At the r2SCAN+rVV10 level, initially clean monoclinic ZrO2(-111) with 10.5 HF per nm² adsorbed (lateral cell area of 1.33 nm²) (remark: a rebuilt layer, which a real surface needn't reach) shows a q_H from Bader charge analysis, averaged over added H with 1 O in the first coordination shell of 0.64 e and a d(H-O), mean for added H bonded to 1 O of 0.976 Å.

At the r2SCAN-D4//ωB97X-D3(BJ) level, the reaction Nb(SiH3)Cl4(g) + e⁻ → NbCl4(g) + SiH3⁻(g) (remark: not checked against measurements) shows a thermodynamic threshold (T = 0 K) of 0.10 eV.

At the harmonic transition-state theory on rev-vdW-DF2 level, CH3CH2C(O)CHCCHC* + O* -> CH3CHC(O)CHCCHC* + OH* on Ru (0001) (remark: this method missed its lab check on barriers; the barrier may be too low, as DFT didn't follow the whole path) shows a log10 of the forward rate constant in site⁻¹ s⁻¹ at 200 °C and unit coverages of 0.8, a log10 of the forward rate constant in site⁻¹ s⁻¹ at 300 °C and unit coverages of 2.9, a log10 of the forward rate constant in site⁻¹ s⁻¹ at 400 °C and unit coverages of 4.4 and a log10(k_rev/s⁻¹) at 300 °C, per site at unit coverages of 6.8.

At the r2SCAN meta-GGA level, an Al dopant on a Si site in GeSi3 (space group P-4m2) (ordered alloy, Wyckoff position 2g with 2 Si and 2 Ge neighbors at an average distance of 2.38 Å) (remark: may be far off, from a poor partition) shows a net atomic charge of Al from Bader analysis, defect charge state -1 of 1.98 e.